We ran SevenNet-0 (machine-learned potential) on the (010) facet of TbSeO$_{3}$Cl (Pnma) (3.5 Å film) and found that its specific surface energy is 0.42 J/m^2.